clean Rh(111), surface Rh atom (bonded to 9 Rh, and to F of the adsorbate; 0.1 Å above the adsorbate-free surface's top heavy atom; one of 3 alike) beside intact adsorbed TiF4, areal coverage of 1.01 per square nanometer / RPBE ΔSCF on r2SCAN+rVV10 geometries (remark: its lab check passed, but had no case like this) / Rh 3d5/2 core-level binding energy relative to EF (calibrated against one experimental peak): 306.94 eV / rhodium 3d5/2 core-electron binding energy shift (ΔCEBE) from the same level in the substrate: -0.28 eV